Sr3Cr2O8 in R-3m, -0.75% uniaxial strain along [0001] by PBEsol (remark: doubtful: differences from other cells or methods may come from unequal k-meshes, smearings or other settings) => maximum local spin moment 0.718 μB